formula; method; electronic DOS in a window of about ±0.4 eV centered on the Fermi energy [states/eV per atom]
1T-tantalum disulfide; hybrid DFT (HSE06); 0.385